Task: estimate the r2SCAN+rVV10 result for tetragonal AgIn5Se8(001) covered by cubic NaCl(100).
Answer: work of separation 0.329 J/m², closest atomic contact across the interface 2.90 Å and interfacial dipole energy -0.446 eV

Q: What does r2SCAN+rVV10 give for Ni(001) on top of MgAl2O4(001) (remark: this method failed a lab check: a work of adhesion's change between two substrates)?
A: The work of separation is 1.16 J/m², the work of adhesion (limited to the metal's work of cohesion) is 1.16 J/m² and the wetting angle θ is 127 °.